Calculated properties

SrLa2S2F4 (I4/mmm), -0.5% biaxial strain in the (001) plane by GGA-PBEsol (remark: without LO-TO splitting) => highest-frequency Γ mode without LO–TO splitting 379 cm-1
cubic perovskite strontium hafnium oxide, pressurized to 10 GPa by TPSSh => calculated band gap 4.82 eV [lab value: SrHfO3 (cubic perovskite, Pm-3m) at ambient pressure: band gap = 6.1 eV]
Mn5Fe (Cmmm) by DFT-LDA (remark: doubtful: the run may have ended in a false, metastable or unconverged electronic or spin state) => N(E) within ~0.2 eV of EF 1.614 states/eV per atom, maximum site-projected spin moment 0.010 μ_B
Pd3Nb2O8 (P-1) by SevenNet-l3i5 (machine-learned potential) (remark: without LO-TO splitting) => highest-frequency Γ mode without LO–TO splitting 719 cm-1
AlWSrBaO6 (F-43m) by GGA-PBEsol => N(E) within ~0.4 eV of EF 0.422 states/eV per atom, Hill-averaged shear modulus GH 103.7 GPa, E_Hill 262.0 GPa, frequency of the highest optical mode at Γ in the computed cell 810.0 cm-1, mixing energy relative to Ba2WAlO6 and Sr2WAlO6 in the Fm-3m structure 7.221 meV/atom, Poisson's ratio (Hill) 0.263
Ti6CSb (R-3) by GGA-PBEsol (remark: doubtful) => resistivity ρ at 300 K 72.6 μΩ·cm
magnesium beryllium sulfide Mg2BeS3 (Cc), +3% shear deformation between [010] and [001] by HSE06 hybrid DFT => calculated band gap 4.35 eV
La3ScS4 (Cmmm) by r2SCAN meta-GGA => volume 23.6 Å³ per atom
zirconium platinum germanide Zr4PtGe (I422) by r2SCAN meta-GGA => enthalpy of formation -0.77 eV/atom
Ti3HfN4Br4 (Pm) by MACE-MPA-0+D3(BJ) (machine-learned potential) => enthalpy of formation -1.67 eV/atom
tungsten ruthenium nitride W5RuN6 (P-6m2) by rev-vdW-DF2 => N(E) within ~0.4 eV of EF 0.540 states/eV per atom
HgGa2Se2Te2 (C2) by r2SCAN meta-GGA (remark: doubtful) => conduction-band effective mass 0.19 mₑ
lanthanum cadmium silicide La2CdSi2 (Immm) by GGA-PBEsol => lowest zone-center optical phonon frequency (negative if imaginary) 79.74 cm-1, electron-phonon coupling constant λ 0.995, electronic mean free path ℓ at 300 K 2.229 nm
Sr2Ba2AsSbCl2 (P2/m) by DD-RSH-CAM => calculated minimum direct energy gap 1.970 eV
anti-K2NiF4-type Bi2Ca4O by r2SCAN+rVV10 => volume 26.1 Å³ per atom
Zr-Ir-Li compound ZrIr2Li (P4/mmm) by DFT-LDA (remark: doubtful) => average band velocity magnitude at EF 5.092 10⁵ m/s
Sn4SeTe7 (Cm), on the lattice of Mo4SeTe7 by rVV10 => N(E) within ~0.4 eV of EF 0.592 states/eV per atom
Li3PS4 (P-43m) by HSE06 hybrid DFT (remark: without LO-TO splitting) => highest-frequency Γ mode without LO–TO splitting 547 cm-1
ordered GaP0.2As0.8 (Imm2), same cell size and shape as In5PAs4 by MGGAC => calculated band gap 0.43 eV [lab value: GaP0.2As0.8 (alloy, F-43m): band gap = 1.67 eV (polycrystal, 1e+17 carriers per cm³, 300 K, direct, electroreflectance)]
barium gold oxide BaAu2O2 (I4_1/amd) by DFT-LDA => hole conductivity effective mass (directional harmonic mean) 0.323 mₑ
Hf-Ag-Ni-Al compound Hf2AgNi3Al2 (P-4m2) by HISS+SOC => N(E) within ~0.2 eV of EF 0.439 states/eV per atom
Ag-Al compound AgAl (Cmcm) by r2SCAN+D3(BJ)-ATM (remark: doubtful) => average band velocity magnitude at EF 11.21 10⁵ m/s
chalcopyrite cadmium germanium diphosphide (I-42d), (110) plane strained biaxially by -3% by HSE06 hybrid DFT => strain perpendicular to the (110) plane 2.291 %
Cd2ICl3 (Cm) by HSE06 hybrid DFT => calculated minimum direct energy gap 3.399 eV
Fe2Y2BC (Imma) by DFT-LDA (remark: doubtful: it includes the strain energy of another functional's geometry) => mixing energy relative to YFeB and YFeC in the P4/nmm structure -27.03 meV/atom
GeAsSe (Pnna), +0.75% [010] uniaxial strain by r2SCAN+D3(BJ) => strain energy per atom 0.237 meV/atom, tension-positive uniaxial stress 0.393 GPa
Sn4Ge7Si (P3m1), (0001) in-plane biaxial strain of -3%, no out-of-plane cell relaxation by GGA-PBEsol => lowest zone-center optical phonon frequency (negative if imaginary) 21.84 cm-1
V2CSn MAX phase by DFT-LDA (remark: doubtful: it includes the strain energy of another functional's geometry) => enthalpy of formation -0.42 eV/atom
germanium(IV) oxide (GeO2) (Pna2_1) by DSH => calculated band gap 8.29 eV [lab value: GeO2 (rutile, P42/mnm): band gap = 4.68 eV]
Be4ZnSSe4 (I-4m2) by HSE06 hybrid DFT => enthalpy of formation -0.94 eV/atom
K2NiF4-type dibarium stannate, (001) in-plane biaxial strain of +1.6%, no out-of-plane cell relaxation by r2SCAN meta-GGA => strain energy per atom 6.303 meV/atom, mean in-plane stress σ∥ (positive = tensile) 3.669 GPa
La2YNi2 (Cmmm) by HSE06 hybrid DFT (remark: without LO-TO splitting) => highest-frequency Γ mode without LO–TO splitting 146 cm-1